{"formula": "CaPt4Ag", "sg": "F-43m", "case": "neutral platinum vacancy (V_Pt), periodic cell with 24 atoms", "xc": "DFT-PBEsol", "electronic density of states near the Fermi level (within about 0.4 eV) [states/eV per atom]": 0.559}